{"compound": "low-density amorphous structure of InGaZnO4 at 5.24 grams per cubic centimetre", "system": "O atom (bonded to 2 In and 1 Ga; 3.75 Å from the defect) at interstitial H (charge -1; as a hydroxyl; nearest metals Ga at 2.5 Å, In at 2.8 Å, Zn at 3.1 Å, Ga at 3.2 Å and Zn at 5.4 Å)", "method": "HSE06 on r2SCAN geometries", "remark": "such values missed their lab check; a learned potential made the glass; it may ionize in a larger cell; metals trap two of the electrons, and in HSE06 such forms are almost never as stable as charge +1; includes a lasting rearrangement of the glass", "¹⁷O quadrupolar coupling constant C_Q [MHz]": 4.68}
{"compound": "amorphous gallium-zinc oxide (1:1 Ga:Zn)", "system": "O atom (bonded to 4 Ga; 3.07 Å from the defect) at an O vacancy (charge 0; the missing O was bonded to 1 Ga and 2 Zn; nearest metals Ga at 1.4 Å, Zn at 1.6 Å, Zn at 2.2 Å, Ga at 3.1 Å and Ga at 3.5 Å)", "method": "r2SCAN meta-GGA", "remark": "such values missed their lab check; a learned potential made the glass", "¹⁷O quadrupolar coupling constant C_Q [MHz]": 3.04, "quadrupolar asymmetry parameter ηQ": 0.68}
{"compound": "amorphous indium-zinc oxide (1:2 In:Zn)", "system": "O atom (bonded to 3 In and 1 Zn at 1.99 to 2.27 Å), defect-free, quenched sample 2", "method": "r2SCAN meta-GGA", "remark": "such values missed their lab check; a learned potential made the glass; the sign means little, as η is near 1", "¹⁷O quadrupolar coupling constant C_Q [MHz]": -1.69, "quadrupolar asymmetry parameter ηQ": 0.95}
{"compound": "amorphous phase of In-Ga-Zn-O with 5:1:6 cation stoichiometry", "system": "O atom (neighbours Ga at 1.82 Å (which has 4 O), Zn at 1.90 Å (4 O), In at 2.16 Å (5 O); 2.71 Å from the defect) at interstitial H (charge -1; as H on metal; nearest metals Zn at 1.7 Å, Zn at 1.7 Å, Ga at 2.8 Å, Zn at 3.0 Å and In at 3.1 Å)", "method": "HSE06 on r2SCAN geometries", "remark": "such values missed their lab check; a learned potential made the glass; usually not the lowest form at this charge", "¹⁷O quadrupolar coupling constant C_Q [MHz]": -4.83, "quadrupolar asymmetry parameter ηQ": 0.87}